Calculated properties

According to r2SCAN-D4//PBE0-D3(BJ), the gas-phase reaction Al(CH3O)Cl2 → Al(HCHO)Cl + HCl (remark: not checked against measurements) has a ΔHr(T = 298 K) of 376.7 kJ/mol.

At the r2SCAN-D4//ωB97X-D3(BJ) level, the vapor-phase conversion of SiBr₄ and Zn(C₂H₅)₂ into SiBr₃CH₂CH₃ and Zn(C₂H₅)Br by exchange of ligands (remark: not checked against measurements) shows a ΔHr(T = 298 K) of -123.8 kJ/mol.